Compound  Space group  Case  Method  Remark  Result
amorphous form of Ga2O3  -  O atom (bonded to 3 Ga; 3.22 Å from the defect) at an O vacancy holding one H (charge -1; as H on metal; the missing O was bonded to 3 Ga; nearest metals Ga at 1.7 Å, Ga at 1.9 Å, Ga at 2.3 Å, Ga at 3.4 Å and Ga at 3.6 Å)  HSE06 on r²SCAN geometries  such values missed their lab check; a learned potential made the glass; metals trap two of the electrons, and in HSE06 such forms are almost never as stable as charge +1  ¹⁷O quadrupolar coupling constant C_Q 4.90 MHz
clean amorphous InGaZnO4 surface  -  Cl atom (bonded to Mo, and to Zn of the surface) of intact adsorbed MoO2Cl2, surface coverage 0.86 nm⁻²  r²SCAN ΔSCF on r²SCAN+rVV10 geometries  its lab check passed, but had no case like this; one small patch, and a learned potential made the glass; partly dissociated, with a bond stretched by over 18%; at best metastable, as a reacted form is lower  Cl 2p3/2 XPS peak position on a binding-energy scale zeroed at the adsorbate-free surface's vacuum level and calibrated with one measured line 205.36 eV
the gas-phase reaction HfCp(OtBu)3 → HfCp(OtBu)2 + OtBu  -  -  PBE0-D3(BJ)  -  Hf-O bond distance to the departing ligand in the reactant complex 1.920 Å; total Wiberg-Mayer bond order to the leaving ligand 1.00; compliance-based force constant of the bond that breaks 359 N/m; QTAIM charge of the leaving ligand in the reactant -0.66 e; non-ZPE-corrected dissociation energy to fragments in their unrelaxed geometries 504 kJ mol⁻¹
amorphous Al2O3 surface with 7.2 F atoms per nm²  -  reaction MoO2Cl2 → MoO2Cl* + Cl* at a full inhibitor layer of aniline (bound by aniline → aniline*; 0.9 per nm²), surface cell area 1.11 nm²  ωB97M-V//r²SCAN+rVV10  not checked against measurements; from a constrained structure, not a true saddle; one patch of a glass that a learned potential made; the constraint may raise the top; the slab has a lower form  saddle-point energy relative to the isolated reactants -0.49 eV; activation energy Ea referenced to the adsorbed state 0.47 eV
α-MoSi2  -  molybdenum-site palladium  DFT-r2SCAN  not checked against measurements  relaxation volume 2.3 Å^3; slope of the defect formation energy versus biaxial strain in the (001) plane (tensile positive) -82 meV/%; formation energy change per unit tensile strain under [100] uniaxial stress -31 meV/%
the reaction CH3C(CH)NC* → CH3CCH* + CN* on Ni/Si-terminated NiSi(111)  -  -  harmonic transition-state theory on optB88-vdW//rev-vdW-DF2  the same calculation in rev-vdW-DF2 missed its lab check on barriers; the surface itself rearranges  base-10 logarithm of the forward reaction rate constant in s⁻¹ at 200 °C 6.6; base-10 logarithm of the forward reaction rate constant in s⁻¹ at 300 °C 7.8; base-10 logarithm of the forward reaction rate constant in s⁻¹ at 400 °C 8.7
monoclinic HfO2  P21/c  oxygen-site phosphorus, O site type: 3 × Hf at mean 2.08 Å, spin polarization 1 μB at q = +2 and 0 μB at q = +1, metastable minimum used for q = +1  DFT-HSE06  it has rearranged away from the named sites; one charge is never the lowest (negative U); the host also self-traps holes; such barriers missed their lab check, and real ones can be far lower  classical hole trapping barrier from configuration-coordinate potential energy curves, defect charge +1 before capture 0.81 eV; nonradiative hole capture barrier in the Marcus approximation, charge state +1 before capture 0.71 eV
Mo/o-Hf0.5Zr0.5O2/Mo stack in short circuit ((001)-oriented Pca2_1 film, (110)-oriented metal)  -  8 cation planes thick, ordered alloy, bcc Mo strained to fit the film, abrupt single-domain model, polarization counted from cubic fluorite, with Al in place of all the outermost cations and 1/2 O removed for each outermost cation at its top interface, at the top electrode  LDA on r²SCAN+rVV10 geometries  the same calculation in r2SCAN+rVV10 missed its lab check; includes any change in the interface's bonding  ferroelectric modulation of the electron barrier height (polarisation away from minus towards the electrode) 1.61 eV
gas-phase conversion of AlCl3 to Al(SiHCl2)Cl2 via silylation by SiH2Cl2 with release of HCl  -  -  ωB97X-D3(BJ)  -  r(H–Cl) for the bond formed in the second product 1.28 Å; BO_Mayer(H–Cl) of the new bond in product 2 0.99
interstitial H near the interface of Al2O3 on GaN(0001)  -  3.5 Å into the GaN from interface 2, the N face, (000-1), of GaN against Al2O3, bonded to 1 N at charge +1, bonded to 3 Ga at charge -1, Fermi level at the VBM of GaN, against H2 molecules  DFT-r2SCAN  one site in one model; the H stays a proton, with its electrons on the stack's own atoms; not checked against measurements  formation energy, charge state 0 2.77 eV
Sb-doped InGaZnO4 (R3m, 11.1% of In sites substituted, 1.4×10²¹ cm⁻³)  -  crystal with Ga and Zn segregated by layer, superlattice of neutral dopant atoms, dopant-free r2SCAN cell parameters  DFT-r2SCAN  not checked against measurements  mean linear strain ε_lin if the fixed-cell constraint were released 0.258 %; fractional change in the c lattice constant if the supercell were relaxed 0.041 %; strain ⊥ c expected on cell optimisation 0.366 %; linear lattice dilation per unit dopant density 1.89 Å^3; calculated Eg(strained) − Eg(unstrained) for the dopant-induced lattice strain alone -0.024 eV
gaseous GaMe(NMe2)2  -  name: bis(dimethylamido)(methyl)gallium  ωB97M-V//ωB97X-D3(BJ)  not checked against measurements; the ion is at best metastable  adiabatic electron affinity -0.12 eV; anion VDE 0.79 eV